| crystal | case | theory | remark | result |
|---|---|---|---|---|
| amorphous Ga2O3 (a-Ga2O3) | O atom (bonded to 3 Ga; 2.65 Å from the defect) at interstitial H (charge -1; as a hydroxyl; nearest metals Ga at 2.5 Å, Ga at 2.5 Å, Ga at 2.8 Å, Ga at 3.0 Å and Ga at 3.0 Å) | r2SCAN meta-GGA | such values missed their lab check; a learned potential made the glass; metals trap two of the electrons, and in HSE06 such forms are almost never as stable as charge +1; includes a lasting rearrangement of the glass | electric quadrupole coupling constant C_Q of the O-17 nucleus 4.59 MHz; electric field gradient asymmetry parameter 0.76 |
| amorphous InGaZnO4 (cooled at 270 K/ps) | O atom (bonded to 1 In and 2 Ga; to 1 In, 2 Ga and 1 Zn without the defect; 2.82 Å from the defect) at an O vacancy holding two H (charge 0; as two H on metals; the missing O was bonded to 1 In, 1 Ga and 2 Zn; nearest metals Ga at 1.9 Å, Zn at 2.1 Å, Zn at 3.1 Å, In at 3.3 Å and In at 3.4 Å) | LAK on r²SCAN geometries | such values missed their lab check; a learned potential made the glass; includes a lasting rearrangement of the glass | electric quadrupole coupling constant C_Q of the O-17 nucleus 3.86 MHz |